First-principles data

At the rev-vdW-DF2 level, the reaction Hf(CH3)2(Cp)* → Hf(CH3)(Cp)* + CH3* on Si-terminated HfSi(210) (axes b < c < a) shows a Hf-C distance in the transition state (breaking bond) of 3.33 Å, a magnitude of the transition state's imaginary frequency (rigid slab) of 82 cm-1, a net Bader charge on the adsorbate in the transition state of -0.31 e and a zero-point correction to the forward barrier of -0.06 eV.